DFT results

## TiNb2Mn3 (P4/mmm), +3.6% uniaxial strain along [001]
r²SCAN results
a-axis lattice constant: 3.009 angstrom
c lattice constant: 9.385 angstrom
density: 7.786 g/cm3
mean NN distance: 2.635 angstrom
d<sub>min</sub>(Ti–first shell): 2.639 angstrom
longest Ti bond length in the first coordination shell: 2.639 angstrom

## trigonal LaIrSbO<sub>6</sub> (P312), biaxial ε<sub>∥</sub> = -3%, (0001) plane
r²SCAN results
a-axis lattice constant: 5.145 angstrom
c lattice constant: 5.366 angstrom
density: 7.410 g/cm3
mean NN distance: 2.037 angstrom
d<sub>min</sub>(Sb–first shell): 1.987 angstrom
longest Sb bond length in the first coordination shell: 1.987 angstrom

## monoclinic HfPt<sub>2</sub>SSe<sub>5</sub> (Cm)
HSE06+D3 results
a-axis lattice constant: 18.48 angstrom
unit cell dimension b: 3.682 angstrom
c lattice constant: 5.943 angstrom
density: 8.179 g/cm3
mean NN distance: 2.491 angstrom
β (conventional cell): 91.51 deg

## triclinic C<sub>14</sub>H<sub>14</sub>N<sub>4</sub>O<sub>4</sub> (P-1), under 2 GPa pressure
r²SCAN+D3(BJ) results
a-axis lattice constant: 4.541 angstrom
unit cell dimension b: 8.252 angstrom
c lattice constant: 8.523 angstrom
density: 1.691 g/cm3
mean NN distance: 1.135 angstrom
d<sub>min</sub>(O–first shell): 1.052 angstrom